Calculated properties

Formula; System; Functional; Remark; Result
4H-SiC; Ta interstitial, 4H polytype, charge +3, atom: C with 3 Si at 1.86 to 1.98 Å and 1 Ta at 1.93 Å, 1.9 Å from the defect; r2SCAN meta-GGA; -; "QTAIM atomic charge of C in the ground state -2.19 e; shift in the QTAIM atomic charge of C from its value in the defect-free crystal 0.54 e"
bare (001) surface of monoclinic HfO₂; C atom (bonded to 3 H and C) of intact adsorbed EtSH, 0.95 nm⁻² coverage; r2SCAN on r2SCAN+rVV10 geometries; "the surface is metastable, as it has a lower form; at best metastable, as a reacted form is lower"; "atoms-in-molecules (AIM) charge on C in the ground state 0.01 e; final-state partial charge on C from Bader analysis, including the charge of the core hole -1.11 e; number of electrons gained by the adsorbate on core-hole formation from Bader analysis, which overestimates the charge transfer 0.12"
(101) surface of α-cristobalite SiO₂ with a single-silanol density of 4.9 nm⁻²; "C atom (in CH4GaO; bonded to 3 H and Ga) of the adsorbed product of the step O-GaMe2* + H2O → O-GaMe(OH)* + CH4 (earlier: GaMe3 binds at O-H and loses Me as CH4), 0.61 nm⁻² coverage"; r2SCAN on r2SCAN+rVV10 geometries; the product may have lower forms; "atoms-in-molecules (AIM) charge on C in the ground state -0.42 e; final-state partial charge on C from Bader analysis, including the charge of the core hole -1.22 e; number of electrons gained by the adsorbate on core-hole formation from Bader analysis, which overestimates the charge transfer 0.14"
NH₂/H-terminated AlN(10-10) (one NH₂ on each top-layer Al, one H on each top-layer N); "C atom (in C9H24HfN3; bonded to 3 H and C; one of 3 alike) of the adsorbed product of the step N-H* + Hf(NEtMe)4 → N-Hf(NEtMe)3* + HNEtMe, 1.08 nm⁻² coverage"; r2SCAN on r2SCAN+rVV10 geometries; the product may have lower forms; "atoms-in-molecules (AIM) charge on C in the ground state 0.00 e; final-state partial charge on C from Bader analysis, including the charge of the core hole -1.12 e; number of electrons gained by the adsorbate on core-hole formation from Bader analysis, which overestimates the charge transfer 0.11; initial-state C 1s CLS range over like atoms (max − min) 0.14 eV"
Mo(110) (clean surface); "C atom (bonded to H and 2 C, and to Mo of the surface; C-C 1.44 to 1.46 Å, C-surface Mo 2.20 Å; one of 3 alike) of intact adsorbed PhSH, 0.89 nm⁻² coverage"; r2SCAN on r2SCAN+rVV10 geometries; at best metastable, as a reacted form is lower; "atoms-in-molecules (AIM) charge on C in the ground state -0.19 e; final-state partial charge on C from Bader analysis, including the charge of the core hole -1.25 e; number of electrons gained by the adsorbate on core-hole formation from Bader analysis, which overestimates the charge transfer 0.86; initial-state C 1s CLS range over like atoms (max − min) 0.47 eV"
Ir(111), with a quarter layer of O in fcc hollows (2×2); C atom (bonded to 3 H and S) of intact adsorbed MeSH, coverage 0.98 per nm²; r2SCAN on r2SCAN+rVV10 geometries; -; "atoms-in-molecules (AIM) charge on C in the ground state -0.18 e; final-state partial charge on C from Bader analysis, including the charge of the core hole -1.15 e; number of electrons gained by the adsorbate on core-hole formation from Bader analysis, which overestimates the charge transfer 0.50"
pristine p(2×2)-reconstructed Ge(100) with buckled dimers; "C atom (in C9H24HfN3; bonded to 3 H and C; C-C 1.51 Å; one of 2 alike) of the adsorbed product of the step Hf(NEtMe)4 → Hf(NEtMe)3* + NEtMe*, 0.78 nm⁻² coverage"; r2SCAN on r2SCAN+rVV10 geometries; the product may have lower forms; "atoms-in-molecules (AIM) charge on C in the ground state 0.03 e; final-state partial charge on C from Bader analysis, including the charge of the core hole -1.15 e; number of electrons gained by the adsorbate on core-hole formation from Bader analysis, which overestimates the charge transfer 0.15; initial-state C 1s CLS range over like atoms (max − min) 0.10 eV"
Si(100)-(2×1), with one OH and one H on each dimer, and every OH on the same side of the row; "C atom (in a molecule with no bond to the surface; bonded to 3 H and Si; one of 3 alike) of intact adsorbed SiMe3(NMe2), coverage 0.85 per nm²"; r2SCAN on r2SCAN+rVV10 geometries; -; "atoms-in-molecules (AIM) charge on C in the ground state -0.77 e; final-state partial charge on C from Bader analysis, including the charge of the core hole -1.39 e; number of electrons gained by the adsorbate on core-hole formation from Bader analysis, which overestimates the charge transfer 0.05; initial-state C 1s CLS range over like atoms (max − min) 0.32 eV"
Ru(0001)-(2×2) with 0.25 ML of O in hcp sites; "C atom (bonded to 3 H and C; one of 3 alike) of intact adsorbed tBuOH, 0.99 nm⁻² coverage"; r2SCAN on r2SCAN+rVV10 geometries; the hole is probably overscreened in this small cell; "final-state partial charge on C from Bader analysis, including the charge of the core hole -1.10 e; number of electrons gained by the adsorbate on core-hole formation from Bader analysis, which overestimates the charge transfer 0.23"
bare, distorted (100) surface of cubic TaN; "C atom (in CO; bonded to O, and to N of the surface) of reacted CO (turned into CNO (with N from the slab, on Ta)), 0.65 nm⁻² coverage"; r2SCAN on r2SCAN+rVV10 geometries; "the thin slab distorts; the surface is metastable, as it has a lower form; includes a rearrangement of the slab; other products may be lower"; "atoms-in-molecules (AIM) charge on C in the ground state 1.85 e; final-state partial charge on C from Bader analysis, including the charge of the core hole 0.21 e; number of electrons gained by the adsorbate on core-hole formation from Bader analysis, which overestimates the charge transfer 1.97"
W(110) (clean surface); "C atom (in C4H10Ga; bonded to 3 H and C; C-C 1.52 Å) of reacted GaEt3 (split into C4H10Ga (on W) and C2H5 (on W)), 0.88 nm⁻² coverage"; r2SCAN on r2SCAN+rVV10 geometries; other products may be lower; "atoms-in-molecules (AIM) charge on C in the ground state -0.01 e; final-state partial charge on C from Bader analysis, including the charge of the core hole -1.08 e; number of electrons gained by the adsorbate on core-hole formation from Bader analysis, which overestimates the charge transfer 0.59"
α-Al₂O₃; C substitutional on Al complexed with a F substitutional on O, charge +2, atom: C with 3 O at 1.30 to 1.31 Å, part of the defect; r2SCAN meta-GGA; -; QTAIM atomic charge of C in the ground state 2.31 e